Computed values

| Crystal | System | Functional | Remark | ΔE_rxn (vs. free molecule + empty glass, negative = favourable) [eV] |
|---|---|---|---|---|
| a-HfAl₂O₅ | reaction Hf-O + H2 → Hf-H + H-O of one molecule with one Hf-O bond, attack on the Hf of an HfO7 unit at one 1.93 Å bond chosen for a low saddle point, leaving O shared by 2 Hf with a bridging angle of 150° | rev-vdW-DF2 on r²SCAN+rVV10 geometries | the same calculation in r2SCAN+rVV10 missed its lab check on reaction energies; a learned potential made the glass; the search is unsure in glasses with a metal; the attacked bond doesn't fully break | 1.24 |